Calculated properties

Compound	Symmetry	Case	Functional	Result
ordered Si<sub>0.5</sub>Ge<sub>0.25</sub>Sn<sub>0.25</sub>	No. 160	C atom occupying a Sn lattice site (CSn) (site 1 of 2), 1 in 8	DFT-HSE06	computed HOMO-LUMO energy gap ΔE<sub>HL</sub> 0.056 eV
SnSSe	No. 12	two-dimensional crystal, 2 layers	mTASK	electron affinity (EA) 4.70 eV